First-principles data

[r2SCAN] (01-15)-oriented Co2Ga4Mn surface (R-3m, rhombohedral) (remark: on (01−15), N next to Ga, H to Co and Mn): dissociative chemisorption energy of NH3 with fragments on neighbouring sites at the r²SCAN level = 0.08 eV
[r2SCAN] (001)-oriented FeGe3Mn2 surface (Cmmm, orthorhombic) (remark: on the Mn2FeGe side of (001), N next to Mn, H to Fe and Mn): dissociative chemisorption energy of NH3 with fragments on neighbouring sites at the r²SCAN level = -1.18 eV
[r2SCAN] (111)-oriented AlB2Co2 surface (Cmmm, orthorhombic) (remark: on (111), N next to Al, H to B and Co): dissociative chemisorption energy of NH3 with fragments on neighbouring sites at the r²SCAN level = -0.28 eV
[r2SCAN] (110)-oriented MnMoZr surface (Cmcm, orthorhombic) (remark: on (110), N next to Zr, H to Mn and Zr): dissociative chemisorption energy of NH3 with fragments on neighbouring sites at the r²SCAN level = -2.68 eV
[r2SCAN] (201)-oriented B2FeV2 surface (P4/mbm, tetragonal) (remark: on (201), N next to Fe and V, H to B and V): dissociative chemisorption energy of NH3 with fragments on neighbouring sites at the r²SCAN level = -1.85 eV
[r2SCAN] (013)-oriented C2Nb2Ti surface (Fddd, orthorhombic) (remark: on (013), N next to Nb, H to Nb and Ti): dissociative chemisorption energy of NH3 with fragments on neighbouring sites at the r²SCAN level = -2.78 eV
[r2SCAN] (110)-oriented Ga3Mg2Mn surface (Cmcm, orthorhombic) (remark: on (110), next to Mg and Mn): dissociative chemisorption energy of NH3 with fragments on neighbouring sites at the r²SCAN level = -0.45 eV
[r2SCAN] (110)-oriented N2NbTi surface (P4/mmm, tetragonal) (remark: on (110), N next to Nb, H to N): dissociative chemisorption energy of NH3 with fragments on neighbouring sites at the r²SCAN level = -0.14 eV
[r2SCAN] HgPb3 (P4/mmm), (110) surface (remark: on (110), N next to Pb, H to Hg and Pb): dissociative chemisorption energy of NH3 with fragments on neighbouring sites at the r²SCAN level = 1.29 eV
[r2SCAN] (101)-oriented AgAsS surface (Pnma, orthorhombic) (remark: on (101), N next to Ag, H to S): dissociative chemisorption energy of NH3 with fragments on neighbouring sites at the r²SCAN level = -0.07 eV
[r2SCAN] (110)-oriented full-Heusler Co2GaTi surface (remark: on (110), next to Co and Ti): dissociative chemisorption energy of NH3 with fragments on neighbouring sites at the r²SCAN level = -1.90 eV
[r2SCAN] (211)-oriented AlTa3 surface (Pm-3n, cubic) (remark: on (211), N next to Al and Ta, H to Ta): dissociative chemisorption energy of NH3 with fragments on neighbouring sites at the r²SCAN level = -2.58 eV
[r2SCAN] MgCoAl2 (Cmcm), (010) surface (remark: on (010), N next to Al and Mg, H to Co): dissociative chemisorption energy of NH3 with fragments on neighbouring sites at the r²SCAN level = -1.52 eV
[r2SCAN] (10-10)-oriented InMo3Te3 surface (P63/m, hexagonal) (remark: on (10−10), next to In): dissociative chemisorption energy of NH3 with fragments on neighbouring sites at the r²SCAN level = 0.90 eV
[r2SCAN] Co2VAl (Fm-3m), (110) surface (remark: on (110), next to Co and V): dissociative chemisorption energy of NH3 with fragments on neighbouring sites at the r²SCAN level = -1.52 eV
[r2SCAN] (31-1)-oriented C3Sc2Ta2 surface (C2/m, monoclinic) (remark: on (31−1), next to Sc and Ta): dissociative chemisorption energy of NH3 with fragments on neighbouring sites at the r²SCAN level = -2.18 eV
[r2SCAN] (101)-oriented HfMoSi surface (Pnma, orthorhombic) (remark: on (101), next to Hf and Mo): dissociative chemisorption energy of NH3 with fragments on neighbouring sites at the r²SCAN level = -2.72 eV
[r2SCAN] Sr6Cd5 (Immm), (001) surface (remark: on the Sr2Cd side of (001), N next to Sr, H to Cd and Sr): dissociative chemisorption energy of NH3 with fragments on neighbouring sites at the r²SCAN level = -1.84 eV
[r2SCAN] (11-20)-oriented Al2NbTi3 surface (P-3m1, trigonal) (remark: on (11−20), N next to Nb and Ti, H to Al and Ti): dissociative chemisorption energy of NH3 with fragments on neighbouring sites at the r²SCAN level = -2.01 eV
[r2SCAN] TiNbAl6 (P4/mmm), (112) surface (remark: on (112), N next to Al and Ti, H to Ti): dissociative chemisorption energy of NH3 with fragments on neighbouring sites at the r²SCAN level = -1.72 eV
[r2SCAN] (211)-oriented CsCl-type LaZn surface (Pm-3m, cubic) (remark: on (211), N next to La, H to La and Zn): dissociative chemisorption energy of NH3 with fragments on neighbouring sites at the r²SCAN level = -1.89 eV
[r2SCAN] (100)-oriented AlOYb3 surface (Pm-3m, cubic) (remark: on the YbAl side of (100), next to Al and Yb): dissociative chemisorption energy of NH3 with fragments on neighbouring sites at the r²SCAN level = -1.56 eV
[r2SCAN] MnNiP (P-62m), (11-21) surface (remark: on the NiP side of (11−21), next to Mn and Ni): dissociative chemisorption energy of NH3 with fragments on neighbouring sites at the r²SCAN level = -0.82 eV
[r2SCAN] (110)-oriented GeLaZn3 surface (Cmcm, orthorhombic) (remark: on (110), next to La and Zn): dissociative chemisorption energy of NH3 with fragments on neighbouring sites at the r²SCAN level = -1.01 eV
[r2SCAN] (110)-oriented CoNi2 surface (Immm, orthorhombic) (remark: on (110), next to Co and Ni): dissociative chemisorption energy of NH3 with fragments on neighbouring sites at the r²SCAN level = -0.87 eV
[r2SCAN] Sc4ZrN5 (Immm), (010) surface (remark: on (010), N next to Sc, H to N): dissociative chemisorption energy of NH3 with fragments on neighbouring sites at the r²SCAN level = -0.30 eV
[r2SCAN] (010)-oriented Ni2Se surface (Cmcm, orthorhombic) (remark: on (010), next to Se): dissociative chemisorption energy of NH3 with fragments on neighbouring sites at the r²SCAN level = 2.95 eV
[r2SCAN] (110)-oriented Bi2CoZr4 surface (I4/mcm, tetragonal) (remark: on (110), N next to Zr, H to Co and Zr): dissociative chemisorption energy of NH3 with fragments on neighbouring sites at the r²SCAN level = -2.06 eV
[r2SCAN] (100)-oriented cubic CTa surface (remark: on (100), N next to Ta, H to C): dissociative chemisorption energy of NH3 with fragments on neighbouring sites at the r²SCAN level = 0.04 eV
[r2SCAN] (101)-oriented BaBi3Ca surface (Pnna, orthorhombic) (remark: on (101), N next to Ba and Ca, H to Bi): dissociative chemisorption energy of NH3 with fragments on neighbouring sites at the r²SCAN level = 0.16 eV
[r2SCAN] ThCr2Si2-type SrCo2P2 (I4/mmm), (001) surface (remark: on (001), N next to Sr, H to P): dissociative chemisorption energy of NH3 with fragments on neighbouring sites at the r²SCAN level = 0.16 eV
[r2SCAN] (011)-oriented HfOZr surface (P21/c, monoclinic) (remark: on (011), next to Hf and Zr): dissociative chemisorption energy of NH3 with fragments on neighbouring sites at the r²SCAN level = -2.75 eV